Computed values

Ti–N bond breaking by HF2⁻(aq) in the Ti(OH)3-NHTi(OH)3 cluster model of an oxidized Ti nitride surface, 3 additional explicit water molecules, 1 M etchant, pathway in which the metal first binds the incoming group | ωB97M-V/C-PCM//B3LYP-D4 (remark: this method missed its lab check; the change with temperature is unreliable; the metal has fewer neighbors than in many solids, so may react far more easily than its film; the metal may hold too few waters; ωB97M-V's barriers on metals are below measured ones; forms with a further bridge, which can be much lower, were left out) | decadic logarithm of the Eyring–Polanyi rate per bond in s⁻¹ at 80 °C with etchant at 1 mol dm⁻³: 10.3